Calculated properties

CaZrO$_3$(001) [Pnma]/TiCoSb(110) [F$\bar{4}$3m] interface by r2SCAN+rVV10 with HSE06 band edges → valence band offset E$_v$(CaZrO$_3$) − E$_v$(TiCoSb) -3.57 eV, conduction band offset E$_c$(CaZrO$_3$) − E$_c$(TiCoSb) 0.660 eV
PdSe$_2$(001) [Pbca]/BAs(110) [F$\bar{4}$3m] interface by r2SCAN+rVV10 with HSE06 band edges → valence band offset E$_v$(PdSe$_2$) − E$_v$(BAs) 0.246 eV
Fd-3m Si(110) on R-3c LaAlO3(10-14) by r2SCAN+rVV10 with HSE06 band edges → valence band offset E$_v$(Si) − E$_v$(LaAlO$_3$) 4.47 eV, conduction band offset E$_c$(Si) − E$_c$(LaAlO$_3$) 0.340 eV; vs observed: the interface of Si with LaAlO3 (amorphous): valence band offset 3.2 eV (Si's edge is the higher), conduction band offset 1.8 eV (LaAlO3's edge is the higher, film)
RuSb$_2$(110) [Pnnm]/SiC(110) [F$\bar{4}$3m] interface by r2SCAN+rVV10 with HSE06 band edges → valence band offset E$_v$(RuSb$_2$) − E$_v$(SiC) 0.764 eV, conduction band offset E$_c$(RuSb$_2$) − E$_c$(SiC) -0.938 eV